Computed values

compound & system & theory & remark & result \\
\hline
a-InGaZnO4 (6.9 OH/nm²) & band of the Ga-O stretch of OH bonded to Ga (mixed with the bend of OH bonded to two Zn; the lower in wavenumber of 2 such; 2 modes per cell) at the reacting site before the step O-H* + AlMe3 → O-AlMe2* + CH4, 1.2 nm² cell & DFT (PBEsol) & not checked against measurements; one small patch, and a learned potential made the glass; rough, from few k-points & infrared intensity (per cell, summed over both in-plane directions) 14 km/mol \\
α-quartz SiO2(0001) slab with geminal silanols at 9.7 per nm² & band of the bend of OH bonded to Si (the lower in wavenumber of 2 such; 3 modes per cell), 1.4 nm² cell & rev-vdW-DF2 & not checked against measurements & infrared intensity (per cell, field normal to the surface) 180 km/mol \\
Si(110) covered with hydrogen except at the reacting site & band of the Si-Cl stretch of Cl bonded to Si (2 modes per cell) at the reacting site after the step SiH2Cl2(g) → SiH2Cl* + Cl* (at two bonded surface atoms (bare Si and bare Ge)), 1.3 nm² cell & rev-vdW-DF2 & not checked against measurements; the product may have lower forms & infrared intensity (per cell, field normal to the surface) 29 km/mol \\
hydroxylated α-Al2O3(0001) surface with 15.3 bridging OH groups per nm² & band of the O-H stretch of weakly hydrogen-bonded OH bonded to two Al (one mode per cell) at the reacting site after the step O-H* + Hf(MeCp)2Me(OMe) → O-Hf(MeCp)2(OMe)* + CH4, 1.4 nm² cell & DFT (PBEsol) & not checked against measurements; the product may have lower forms & infrared intensity (per cell, field normal to the surface) 23 km/mol \\
bare Al(111) & band of the symmetric C-H stretch of CH3 bonded to Si (2 modes per cell) at the reacting site after the step SiMe3* → SiMe2* + Me* (earlier: SiMe3(NMe2) dissociates at its bond to NMe2), 1.1 nm² cell & rev-vdW-DF2 & not checked against measurements; the product may have lower forms & infrared intensity (per cell, field normal to the surface) 15 km/mol \\
uncovered (0001) face of ruthenium & band of the C-C stretch of CH bonded to two C and Ru (the 3rd highest in wavenumber of 4 such; one mode per cell) at the reacting site after the step RuCp2 → C10H9Ru* + H* (RuCp2 dissociates at a C-H bond of a ring), 1.0 nm² cell & rev-vdW-DF2 & not checked against measurements; the product may have lower forms & infrared intensity (per cell, field normal to the surface) 3.7 km/mol \\
uncovered (110) face of molybdenum & band of the umbrella of CH3 bonded to Mo and Si (mixed with the antisymmetric deformation of CH3 bonded to Mo and Si; 3 modes per cell) at the reacting site after the step SiHMe3 → SiMe3* + H*, 1.1 nm² cell & r²SCAN+rVV10 & not checked against measurements; the product may have lower forms & infrared intensity (per cell, field normal to the surface) 2.8 km/mol \\
β-Si3N4(10-10) (NH2: 4.5 nm⁻², NH: 4.5 nm⁻²) & band of the Si-N stretch of NH2 bonded to Si (3 modes per cell), 1.3 nm² cell & DFT (PBEsol) & not checked against measurements; rough, from few k-points & infrared intensity (per cell, summed over both in-plane directions) 41 km/mol \\
aminated monoclinic HfO2(001) with 3.8 bridging NH2 and 3.8 bridging OH per nm² & band of the antisymmetric N-H stretch of weakly hydrogen-bonded NH2 bonded to two Hf (one mode per cell) at the reacting site after the step N-H* + MoO2Cl2 → N-MoO2Cl* + HCl, 1.1 nm² cell & rev-vdW-DF2 & not checked against measurements; the product may have lower forms & infrared intensity (per cell, field normal to the surface) 0.2 km/mol \\
uncovered (111) face of iridium & band of the C-H stretch of CH bonded to two C and Ir (the higher in wavenumber of 2 such; 4 modes per cell) at the reacting site after the step RuCp2 → Ru(C5H5)* + C5H5*, 1.0 nm² cell & rev-vdW-DF2 & not checked against measurements; the product may have lower forms & infrared intensity (per cell, field normal to the surface) 1.5 km/mol \\